DFT results

Crystal	Symmetry	Case	Theory	Local magnetic moment on the solute atom [μB]	Change in total magnetic moment due to the defect [μB]
alpha-cobalt	-	interstitial C, at the energy minimum of the migration path	GGA-PBEsol	0.0	-2.9
fcc gold	-	Mn at a substitutional site	GGA-PBEsol	4.0	4.4
Ag	Fm-3m	Co on Ag's site next to a vacancy of Ag, in the lowest form on its migration path	RPBE	1.9	1.9
hcp ruthenium metal	-	vacancy-Mn pair (V_Ru–Mn_Ru), at the energy minimum of the migration path	RPBE	2.6	1.9
α-titanium	#194	vacancy-Cu pair (V_Ti–Cu_Ti), at the energy minimum of the migration path	GGA-PBEsol	0.0	0.0
fcc nickel	-	interstitial B, at the energy minimum of the migration path	GGA-PBEsol	0.0	-2.5
tungsten	#229	Fe at a substitutional site	r²SCAN	2.8	3.1